* amorphous Ga-Zn oxide (Ga:Zn = 1:5), Zn atom (bonded to 4 O; 2.93 Å from the defect) at interstitial H (charge -1; as a hydroxyl; nearest metals Zn at 2.3 Å, Zn at 2.4 Å, Zn at 2.5 Å, Ga at 2.5 Å and Zn at 2.7 Å): HSE06 on r2SCAN geometries (remark: such values missed their lab check; a learned potential made the glass; metals trap two of the electrons, and in HSE06 such forms are almost never as stable as charge +1; includes a lasting rearrangement of the glass) quadrupole coupling C_Q of ⁶⁷Zn 21.8 MHz
* non-crystalline In-Zn oxide of metal composition In:Zn = 1:5, Zn atom (bonded to 4 O at 1.94 to 2.02 Å) (the higher in coupling of 2 such), defect-free quenched configuration #4: r2SCAN (remark: such values missed their lab check; a learned potential made the glass; the sign means little, as η is near 1) quadrupole coupling C_Q of ⁶⁷Zn 21.9 MHz, field-gradient asymmetry η 0.92
* non-crystalline Ga-Zn oxide of metal composition Ga:Zn = 1:2, Zn atom (bonded to 4 O; to 5 O without the defect; 3.90 Å from the defect) at an O vacancy holding one H (charge +1; as H on metal; the missing O was bonded to 1 Ga and 3 Zn; nearest metals Ga at 1.8 Å, Zn at 2.0 Å, Zn at 2.3 Å, Zn at 3.1 Å and Ga at 3.4 Å): r2SCAN (remark: such values missed their lab check; a learned potential made the glass; includes a lasting rearrangement of the glass) quadrupole coupling C_Q of ⁶⁷Zn -16.7 MHz, field-gradient asymmetry η 0.51
* amorphous In-Ga-Zn-O (In:Ga:Zn = 1:3:6), Zn atom (bonded to 4 O; 3.13 Å from the defect) at interstitial H (charge -1; as a hydroxyl; nearest metals Zn at 2.4 Å, Zn at 2.4 Å, Ga at 2.6 Å, In at 2.7 Å and Ga at 3.0 Å): LAK on r2SCAN geometries (remark: such values missed their lab check; a learned potential made the glass; metals trap two of the electrons, and in HSE06 such forms are almost never as stable as charge +1; includes a lasting rearrangement of the glass) quadrupole coupling C_Q of ⁶⁷Zn 18.0 MHz
* amorphous In-Zn oxide (In:Zn = 1:3), Zn atom (bonded to 5 O; 3.75 Å from the defect) at interstitial H (charge -1; as H on metal; nearest metals Zn at 1.6 Å, Zn at 1.7 Å, Zn at 2.0 Å, Zn at 2.6 Å and Zn at 3.4 Å): HSE06 on r2SCAN geometries (remark: such values missed their lab check; a learned potential made the glass; usually not the lowest form at this charge; the sign means little, as η is near 1) quadrupole coupling C_Q of ⁶⁷Zn -17.4 MHz
* non-crystalline Ga-Zn oxide of metal composition Ga:Zn = 1:1, Zn atom (bonded to 4 O at 1.94 to 2.06 Å), defect-free quenched configuration #5: r2SCAN (remark: such values missed their lab check; a learned potential made the glass; the sign means little, as η is near 1) quadrupole coupling C_Q of ⁶⁷Zn -18.3 MHz, field-gradient asymmetry η 0.98
* non-crystalline Ga-Zn oxide of metal composition Ga:Zn = 2:1, Zn atom (bonded to 4 O; 3.40 Å from the defect) at interstitial H (charge -1; as H on metal; nearest metals Ga at 1.6 Å, Ga at 2.0 Å, Ga at 2.5 Å, Ga at 3.1 Å and Zn at 3.4 Å): HSE06 on r2SCAN geometries (remark: such values missed their lab check; a learned potential made the glass; usually not the lowest form at this charge; the sign means little, as η is near 1) quadrupole coupling C_Q of ⁶⁷Zn -22.8 MHz
* amorphous In-Ga-Zn oxide (In:Ga:Zn = 2:1:3), Zn atom (bonded to 4 O; 3.48 Å from the defect) at an O vacancy (charge +2; the missing O was bonded to 3 In and 1 Zn; nearest metals In at 2.3 Å, In at 2.3 Å, In at 2.4 Å, Zn at 2.8 Å and Zn at 3.3 Å): LAK on r2SCAN geometries (remark: such values missed their lab check; a learned potential made the glass) quadrupole coupling C_Q of ⁶⁷Zn 11.4 MHz
* non-crystalline In-Zn oxide of metal composition In:Zn = 1:2, Zn atom (bonded to 3 O; to 4 O without the defect; 1.64 Å from the defect) at an O vacancy (charge 0; the missing O was bonded to 2 In and 1 Zn; nearest metals In at 1.6 Å, Zn at 1.6 Å, In at 2.1 Å, Zn at 2.9 Å and Zn at 3.2 Å): HSE06 on r2SCAN geometries (remark: such values missed their lab check; a learned potential made the glass) quadrupole coupling C_Q of ⁶⁷Zn -10.9 MHz
* amorphous In-Ga-Zn oxide (In:Ga:Zn = 3:2:1), Zn atom (bonded to 4 O at 1.94 to 2.08 Å), defect-free, quenched sample 5: r2SCAN (remark: such values missed their lab check; a learned potential made the glass) quadrupole coupling C_Q of ⁶⁷Zn 21.6 MHz, field-gradient asymmetry η 0.41
* amorphous In-Ga-Zn oxide (In:Ga:Zn = 2:1:2), Zn atom (bonded to 5 O; to 4 O without the defect; 3.31 Å from the defect) at an O vacancy with one H 3.2 Å away (charge -1; as H on metal; the missing O was bonded to 1 In, 1 Ga and 2 Zn; the metals nearest to the vacant site are Ga at 1.5 Å, In at 1.9 Å, Zn at 2.2 Å, In at 3.0 Å and In at 3.6 Å): r2SCAN (remark: such values missed their lab check; a learned potential made the glass; metals trap two of the electrons, and in HSE06 such forms are almost never as stable as charge +1; the sign means little, as η is near 1) quadrupole coupling C_Q of ⁶⁷Zn -5.8 MHz, field-gradient asymmetry η 0.96
* a-InGaZnO$_{4}$ at a low density of 5.24 g/cm³, Zn atom (neighbours O at 1.94, 1.95, 2.08 and 2.08 Å; nearest metal Zn at 3.09 Å; 2.57 Å from the defect) at interstitial H (charge +1; as a hydroxyl; nearest metals Zn at 2.5 Å, Zn at 2.6 Å, Ga at 3.3 Å, Zn at 3.4 Å and In at 3.4 Å): HSE06 on r2SCAN geometries (remark: such values missed their lab check; a learned potential made the glass; includes a lasting rearrangement of the glass) quadrupole coupling C_Q of ⁶⁷Zn 24.4 MHz, field-gradient asymmetry η 0.43
* amorphous In-Ga-Zn-O (In:Ga:Zn = 1:4:1), Zn atom (bonded to 5 O; to 4 O without the defect; 2.47 Å from the defect) at interstitial H (charge -1; as a hydroxyl; nearest metals Ga at 2.5 Å, Zn at 2.5 Å, Ga at 2.5 Å, Ga at 2.5 Å and Ga at 2.7 Å): r2SCAN (remark: such values missed their lab check; a learned potential made the glass; metals trap two of the electrons, and in HSE06 such forms are almost never as stable as charge +1; includes a lasting rearrangement of the glass) quadrupole coupling C_Q of ⁶⁷Zn -14.9 MHz, field-gradient asymmetry η 0.59
* non-crystalline In-Zn oxide of metal composition In:Zn = 2:1, Zn atom (bonded to 4 O; 2.87 Å from the defect) at interstitial H (charge -1; as a hydroxyl; nearest metals Zn at 2.4 Å, In at 2.5 Å, Zn at 2.8 Å, Zn at 2.8 Å and Zn at 2.9 Å): r2SCAN (remark: such values missed their lab check; a learned potential made the glass; it may ionize in a larger cell; metals trap two of the electrons, and in HSE06 such forms are almost never as stable as charge +1; includes a lasting rearrangement of the glass) quadrupole coupling C_Q of ⁶⁷Zn 11.3 MHz, field-gradient asymmetry η 0.50
* non-crystalline In-Zn oxide of metal composition In:Zn = 1:1, Zn atom (bonded to 4 O; 3.99 Å from the defect) at interstitial H (charge -1; as a hydroxyl; nearest metals Zn at 2.5 Å, Zn at 2.5 Å, In at 2.6 Å, In at 2.9 Å and In at 3.1 Å): LAK on r2SCAN geometries (remark: such values missed their lab check; a learned potential made the glass; it may ionize in a larger cell; metals trap two of the electrons, and in HSE06 such forms are almost never as stable as charge +1; includes a lasting rearrangement of the glass) quadrupole coupling C_Q of ⁶⁷Zn 26.7 MHz